{"compound": "cubic Al", "space_group": "Fm-3m", "system": "(111) cleavage through a layer of substitutional Pb on Al sites, lead sheet concentration 3.63/nm², equivalent to 1 in every 4 primitive planar cells, neutral supercell, split at an interlayer distance of 2.30 Å", "method": "PBEsol on rescaled r2SCAN geometries", "remark": "not checked against measurements", "change in rigid work of separation per Pb atom relative to the pure crystal [eV]": -0.86, "peak cohesive stress in unrelaxed cleavage, approximated by the stress at r2SCAN's peak-stress opening [GPa]": 8.66, "relative shift of the maximum traction from the pure-crystal value, estimated at the opening of maximum traction in r2SCAN [%]": -28.7}